Calculated properties

## HfTi2Si3C6 (P31m, #157), boron substituting for carbon (next to 3 Si and 1 Ti), 16.7% B
r2SCAN results
unit-cell parameter a: 5.802 angstrom
unit-cell parameter c: 5.109 angstrom
⟨d⟩ from the doped site to its 4 NNs: 2.089 angstrom
lattice volume change on a per-atom basis: 2.548 %

## ordered TiSi0.5Ge0.5 (P-6m2, #187), neutral germanium vacancy, 36-atom cell
r2SCAN results
electronic density of states near the Fermi level (within about 0.4 eV): 0.515 states/eV per atom

## W3S4Se2 (Cm, #8), atomically thin sheet, 4 layers
PBE+D3(BJ) results
cleaving energy: 0.62 J/m²

## CaCdZn (Ima2, #46), (0 1 0) surface plane, 8.0 Å film
PBE results
surface energy γ: 0.78 J/m²

## BiSb3Te6 (Pm, #6), atomically thin sheet, 1 layer
LDA results
remark: doubtful: it includes the strain energy of another functional's geometry
heat of formation: -0.08 eV atom⁻¹

## Mn2ZnAl (P4/mmm)
PBEsol results
V/N: 12.7 Å3/atom

## BiSb3Se3Te3 (Cm, #8), atomically thin sheet, 1 layer
HSE06@PBE results
remark: doubtful
ionisation energy: 5.70 eV

## Li2MnSiO4 (Fmm2, #42), neutral silicon antisite on the manganese site, 32-atom cell
PBEsol results
calculated width of the largest electronic gap close to EF: 0.553 eV
calculated gap between the highest occupied and lowest unoccupied levels: 0.359 eV

## Cd2HgSeTe2 (P3m1, #156), (11-20) surface plane, 6.8 Å film
HSE06 results
ionisation energy: 5.78 eV

## HfTiGa2As2 (C2, #5)
PBEsol results
remark: without LO-TO splitting
maximum zone-center phonon frequency (no LO-TO splitting): 265 1/cm

## MoSSe (Cm, #8), atomically thin sheet, 3 layers
r2SCAN+D3(BJ) results
remark: doubtful
ionisation energy: 5.37 eV

## NiPt (P-6m2), (11-20) surface, 6.7 Å film
PBEsol results
surface energy γ: 2.25 J/m²

## ordered Hf0.5Ti0.5Si (P21/m, #11), (0 1 0) surface plane, 3.7 Å film
PBE results
remark: doubtful: it includes the strain energy of another functional's geometry
surface energy γ: 1.92 J/m²

## NiAs-type CrTe, bromine substituting for tellurium, 8.33% Br
PBEsol results
electronic density of states near the Fermi level (within about 0.4 eV): 0.662 states/eV per atom
spin polarization P close to the Fermi level: 36.23 %
total magnetization of the cell: 43.3 Bohr magnetons
maximum local spin moment: 3.421 Bohr magnetons

## TiSi3C4 (P3m1, #156), (11-20) surface plane, 4.7 Å film
PBE results
remark: doubtful: it includes the strain energy of another functional's geometry
surface energy γ: 2.48 J/m²

## FeCoB (Fmmm), (110) surface, 3.5 Å film
PBEsol results
surface energy γ: 2.98 J/m²